Calculated properties

1. FeTcO3 (Pna2_1): r2SCAN+U magnetic moment 0.00 Bohr magnetons per atom
2. FeTeBr7 (P1): r2SCAN+rVV10 largest atom-resolved magnetic moment 3.73 Bohr magnetons, J_s 0.00 T, lowest energy among non-FM spin configurations, referenced to FM -6 meV per magnetic atom
3. Sr2MnNiSi2 (P4/nmm): r2SCAN E_form -0.46 eV per atom
4. Na3MgNbO5 (C2/m): r2SCAN calculated band-gap energy 4.00 eV
5. demicheleite-(Cl) (bismuth sulfide chloride) (Pnma), compare: mixture: LDA against the same mixture LDA energy relative to the mixture of competing phases -29 meV/atom
6. Sr3Mn2Ni4P6 (I4/mmm): r2SCAN largest atom-resolved magnetic moment 3.57 Bohr magnetons, J_s 0.00 T, abs((N_↑ − N_↓)/(N_↑ + N_↓)) at E_F 0.0 %, lowest energy among non-FM spin configurations, referenced to FM -457 meV per magnetic atom
7. YPt2Ga (Cmcm): r2SCAN average volume per atom 18.0 Å3/atom
8. Ra2MnReO6 (R-3m): r2SCAN average volume per atom 14.5 Å3/atom
9. Cs4Pb3P4S15 (P1): r2SCAN E_form -0.81 eV per atom
10. W3B16 (P3m1): PBE E_form 0.11 eV per atom
11. orthorhombic perovskite sodium nickel trifluoride: r2SCAN mass density 4.11 g/cm³, energy of cohesion 4.25 eV per atom
12. GeCl2 (germanium(II) chloride) (P4_2/mnm): rev-vdW-DF2 E_form -0.91 eV per atom
13. LiNiGa2 (Fm-3m): PBE average volume per atom 13.0 Å3/atom
14. V6WRe (P4/mmm): r2SCAN average volume per atom 13.7 Å3/atom
15. NaPaO3 (Im-3), element: Na: PET-OMat, harmonic (on a structure that the potential relaxed and DFT didn't) MLIP-predicted lowest ω_opt(Γ) (< 0 if imaginary) 17 cm^-1, ω_max(Γ) (MLIP, no LO-TO splitting) 743 cm^-1, lowest cell-doubling zone-boundary phonon frequency (MLIP, imaginary modes shown as negative) 21 cm^-1, largest imaginary phonon frequency from a machine-learning potential (given as negative, 0 if none) 0 cm^-1, maximum phonon frequency (machine-learning potential) 774 cm^-1, first moment of the normalised phonon DOS from a machine-learned potential 249 cm^-1
16. KBaSb (Pnma): HSE06 calculated band-gap energy 1.44 eV
17. PbZnF6 (R-3): HSE06 calculated smallest direct gap 4.13 eV
18. AgMg2AlS4 (Pmn2_1): HSE06 calculated band-gap energy 3.80 eV
19. WCl4 (tungsten(IV) chloride) (C2/m): r2SCAN+U mass density 4.06 g/cm³, energy relative to competing phases 34 meV/atom; vs measured: WCl4 (orthorhombic): density = 4.624 g/cm³
20. ScCoIrGa4 (P4/mmm): r2SCAN magnetic moment 0.00 Bohr magnetons per atom
21. Ca2PtRhO6 (P2_1/c): r2SCAN mass density 7.00 g/cm³, energy of cohesion 5.09 eV per atom
22. α-stannous oxide (P4/nmm): optB86b-vdW calculated smallest direct bandgap minus fundamental bandgap of an isolated layer 0.12 eV, ionisation energy of a free-standing layer 5.60 eV, vacuum-level shift from one side of a freestanding layer to the other 0.00 eV, calculated bulk-to-monolayer band-gap widening 2.91 eV, areal magnetization of an isolated monolayer 0 μB per nm²
23. Co5Ni3B7 (Imm2): r2SCAN modulus of rigidity 134.9 GPa, tensile modulus 348 GPa
24. Fe2CrO3F3 (P-3): r2SCAN+U (remark: the magnetic order is undecided) largest atom-resolved magnetic moment 4.02 Bohr magnetons, J_s 0.34 T, lowest energy among non-FM spin configurations, referenced to FM -136 meV per magnetic atom